According to r2SCAN, harmonic, NbNiB2 [Pnma] (element: Ni) has a r2SCAN rms vibrational amplitude of Ni per Cartesian direction at 298 K of 0.055 Å.